Calculated properties

Compound  Space group  System  experiment  Method  Remark  Result
Zr₂Si  P6̄2m, no. 189  -  Zr2Si (I4/mcm): formation enthalpy = -210 kJ/mol (298 K)  rMS-RPBEl  doubtful: it includes the strain energy of another functional's geometry  energy of formation -0.7 eV/atom
Sb₂Se₂S  R3m, no. 160  -  -  vdW-DF-cx  -  elastic constant C33 50.04 GPa; elastic constant C44 35.04 GPa; Poisson's ratio (Hill average) 0.241
LiAuBi2Se4  P2/m  -  -  PET-OMat-S (machine-learned potential)  -  shear modulus (Hill average) 15.04 GPa; Young's modulus (Hill average) 39.79 GPa; Poisson's ratio (Hill average) 0.323; longitudinal speed of sound in a polycrystal 2.732 km/s; transverse speed of sound in a polycrystal 1.398 km/s; elastic Debye temperature 158.8 K
FeCo₃Pt₃  R3m, no. 160  -  -  MACE-MPA-0 (machine-learned potential)  without LO-TO splitting  top optical phonon 237 cm-1
Zr₂Pt₂Se₅Te₃  Pm, no. 6  +1.6% axial strain in the [100] direction  -  r2SCAN+rVV10  -  volume 25 Å³/atom
CaAs  P6₃/mmc, no. 194  initial structure: NiAs type  -  r2SCAN+D3(BJ)  doubtful: it includes the strain energy of another functional's geometry  energy relative to the P-62m structure 336.9 meV/atom
CsGeH  P2₁/m, no. 11  -  -  GGA-PBEsol  -  density 4.262 g/cm³; mean distance to the nearest neighbour 2.021 Å; lattice constant a 5.380 Å; lattice constant b 4.211 Å; lattice constant c 7.525 Å; β of the conventional cell 109.3 °
SrSc₂S₃O  Cmc2₁, no. 36  ε_biax = +1.5% in the (001) plane  -  GGA-PBEsol  -  energy relative to the unstrained cell 3.064 meV/atom; mean in-plane stress, positive in tension 1.778 GPa